| Crystal | Space group | Theory | Crystal density [g/cm³] | Formation energy ΔE_cp relative to the most competing phases [meV atom⁻¹] | Cohesive energy per atom [eV/atom] | N(E_F) [per eV per atom] |
|---|---|---|---|---|---|---|
| Pb2 Rh3 Sb1 | No. 63 | r²SCAN | 11.63 | 3 | 4.38 | 0.46 |